| Crystal | System | Method | Remark | Initial-state O 1s core-level binding energy shift relative to the O average in the defect-free film [eV] | Initial-state chemical shift of the O 1s XPS binding energy from the same atom's defect-free value [eV] |
|---|---|---|---|---|---|
| amorphous In-Ga-Zn oxide (In:Ga:Zn = 1:2:1) | O atom (bonded to 2 Ga and 1 Zn; to 3 Ga without the defect; 2.60 Å from the defect) at an O vacancy with one H 2.4 Å away (charge -1; as H on metal; the missing O was bonded to 3 Ga; the metals nearest to the vacant site are Ga at 1.4 Å, Zn at 2.0 Å, Ga at 2.3 Å, Zn at 3.0 Å and Ga at 3.2 Å) | DFT (r2SCAN) | not checked against measurements; a learned potential made the glass; metals trap two of the electrons, and in HSE06 such forms are almost never as stable as charge +1; without the cell's charged background, about 0.2 eV higher per unit of positive charge; with the core hole its sign may differ | -0.71 | -0.41 |
| amorphous InZnO_x (In/Zn = 1/1) | O atom (bonded to 1 In and 3 Zn; 3.16 Å from the defect) at interstitial H (charge -1; as H on metal; nearest metals In at 1.8 Å, Zn at 2.6 Å, In at 3.1 Å, Zn at 3.1 Å and Zn at 3.1 Å) | DFT (r2SCAN) | not checked against measurements; a learned potential made the glass; usually not the lowest form at this charge; without the cell's charged background, about 0.2 eV higher per unit of positive charge; with the core hole its sign may differ | -0.37 | -0.01 |
| amorphous Ga-Zn oxide (Ga:Zn = 1:5) | O atom (bonded to 4 Zn; 3.79 Å from the defect) at interstitial H (charge -1; as a hydroxyl; nearest metals Zn at 2.2 Å, Zn at 2.4 Å, Zn at 2.4 Å, Zn at 2.4 Å and Zn at 2.8 Å) | DFT (r2SCAN) | not checked against measurements; a learned potential made the glass; it may ionize in a larger cell; metals trap two of the electrons, and in HSE06 such forms are almost never as stable as charge +1; includes a lasting rearrangement of the glass; without the cell's charged background, about 0.2 eV higher per unit of positive charge; with the core hole its sign may differ | 0.03 | -0.02 |
| a-InGaZnO$_4$ at a low density of 5.24 g/cm³ | O atom (bonded to 1 In and 2 Ga; 3.47 Å from the defect) at an O vacancy with one H 4.2 Å away (charge -1; as H on metal; the missing O was bonded to 2 In and 1 Zn; the metals nearest to the vacant site are In at 1.6 Å, In at 1.8 Å, Zn at 2.2 Å, Zn at 2.6 Å and In at 3.4 Å) | DFT (r2SCAN) | not checked against measurements; a learned potential made the glass; metals trap two of the electrons, and in HSE06 such forms are almost never as stable as charge +1; without the cell's charged background, about 0.2 eV higher per unit of positive charge; with the core hole its sign may differ | 0.12 | 0.06 |
| amorphous Ga-Zn oxide (Ga:Zn = 2:1) | O atom (bonded to 3 Ga; to 2 Ga and 1 Zn without the defect; 1.69 Å from the defect) at an O vacancy (charge +2; the missing O was bonded to 2 Ga and 1 Zn; nearest metals Ga at 1.9 Å, Ga at 2.0 Å, Zn at 2.0 Å, Zn at 3.2 Å and Ga at 3.3 Å) | DFT (r2SCAN) | not checked against measurements; a learned potential made the glass; includes a lasting rearrangement of the glass; without the cell's charged background, about 0.2 eV higher per unit of positive charge; with the core hole its sign may differ | 0.12 | 0.39 |
| amorphous In-Zn oxide (In:Zn = 5:1) | O atom (bonded to 3 In; 3.36 Å from the defect) at interstitial H (charge -1; as a hydroxyl; nearest metals In at 2.5 Å, In at 2.5 Å, In at 2.6 Å, In at 2.9 Å and In at 2.9 Å) | DFT (r2SCAN) | not checked against measurements; a learned potential made the glass; the structure isn't a minimum in HSE06; it may ionize in a larger cell; metals trap two of the electrons, and in HSE06 such forms are almost never as stable as charge +1; includes a lasting rearrangement of the glass; without the cell's charged background, about 0.2 eV higher per unit of positive charge; with the core hole its sign may differ | -0.24 | -0.28 |
| amorphous Ga$_2$O$_3$ (a-Ga$_2$O$_3$) | O atom (bonded to 3 Ga; 3.06 Å from the defect) at interstitial H (charge -1; as H on metal; nearest metals Ga at 1.6 Å, Ga at 1.9 Å, Ga at 2.9 Å, Ga at 3.0 Å and Ga at 3.4 Å) | DFT (r2SCAN) | not checked against measurements; a learned potential made the glass; usually not the lowest form at this charge; includes a lasting rearrangement of the glass; without the cell's charged background, about 0.2 eV higher per unit of positive charge; with the core hole its sign may differ | 0.34 | -0.25 |
| amorphous InGaO_x (In/Ga = 1/1) | O atom (bonded to 2 In and 1 Ga; 3.97 Å from the defect) at an O vacancy (charge +2; the missing O was bonded to 1 In and 2 Ga; nearest metals Ga at 1.8 Å, In at 1.9 Å, Ga at 2.9 Å, Ga at 3.2 Å and In at 3.7 Å) | DFT (r2SCAN) | not checked against measurements; a learned potential made the glass; without the cell's charged background, about 0.2 eV higher per unit of positive charge; with the core hole its sign may differ | -0.26 | 0.03 |